- Ga2Li2S2SeTe [P1, no. 1]: B3LYP+SOC (remark: doubtful: it includes the strain energy of another functional's geometry) E_mix (ref. LiGaSTe and LiGaSSe, both Cc) 5.911 meV/atom
- Ti2Ir9Ni [P4/mmm], neutral H interstitial, 48-atom cell, from the pure elements: PET-OMAD-S (machine-learned potential) formation enthalpy 0.25 eV